r2SCAN predicts that monoclinic Li2MnCrO4 (space group C2/c) has a bulk modulus of 133 GPa.